Calculated properties

- As1 Ga1 In4 P4 (space group I4̄m2), (100)-oriented surface, 8.2 Å film: PBEsol theoretical E_gap 1.07 eV
- intermetallic AgIn (space group P2₁/m), (100)-oriented surface, 13.0 Å film: HISS mean density of states in a window of roughly ±0.2 eV centred on E_F 0.272 states/eV per atom
- I6 Li2 Te1, Sb dopant on a Te site in a sheet, 1 in 7: WC total spin magnetic moment of the cell 0.997 μ_B, largest local magnetic moment (spin contribution) 0.109 μ_B
- Pd₆Zn₂B (palladium zinc boride) (space group Fm3̄m), (111)-oriented surface, 13.7 Å film: HSE06 (remark: doubtful) E_vac − E_F 4.58 eV
- La2Pt3AgSn4 (space group P-4m2), Bi substituting for Sn (site 2 of 3), 1 in 16: HSE06 substitution energy 0.92 eV
- MoInO4 (space group Cmmm), (010) surface, 6.8 Å film: vdW-DF-C09 magnetic moment per atom 0.11 μB per atom
- FePdSb₄ (iron palladium antimonide) (space group P2₁/c), (010)-oriented surface, 9.5 Å film: r2SCAN (remark: doubtful: the cells may differ in a second way, such as a distortion that only some of them made, so their differences needn't come from the stated change) mean density of states in a window of roughly ±0.2 eV centred on E_F 0.555 states/eV per atom
- CrP2, (100) film, about 7 Å thick, with Mo for the outermost Cr: PBEsol mean density of states in a window of roughly ±0.2 eV centred on E_F 0.522 states/eV per atom